Computed values

formula & symmetry & case & theory & average surface stress (f$_{xx}$ + f$_{yy}$)/2 (positive in tension) [N/m] \\
\hline
wurtzite indium monoarsenide & - & (11$\bar{2}$0)-oriented surface, InAs-terminated, with InAs beneath & r2SCAN+rVV10 & 0.4 \\
orthorhombic Na$_2$AuBi & #63 & (3 1 0)-oriented surface, Na-terminated, with Bi, Na and 2 Au beneath & r2SCAN+rVV10 & 0.4 \\
fluorite-type PtSn$_2$ & - & (1 1 0)-oriented surface, PtSn$_2$-terminated, with PtSn$_2$ beneath & DFT (r2SCAN) & 2.5 \\
orthorhombic LaIr$_2$B$_2$ & #70 & (0 1 0)-oriented surface, B-terminated, with LaIr$_2$ beneath & DFT (r2SCAN) & 2.5 \\
orthorhombic ScTi$_2$ & #63 & (1 1 0)-oriented surface, Ti-terminated, with Sc beneath & DFT (r2SCAN) & 3.4 \\
Cd1 Cu4 Ho1(100) surface & F-43m & terminated by half a layer of Ho, with 2 Cu beneath & DFT (r2SCAN) & 1.1 \\
orthorhombic TiNi$_2$Cu & #59 & (0 0 1)-oriented surface, Ti-terminated, with Cu beneath & DFT (r2SCAN) & 2.0 \\
orthorhombic ruthenium diboride & - & (1 1 0)-oriented surface, B-terminated, with Ru beneath & DFT (r2SCAN) & 1.7 \\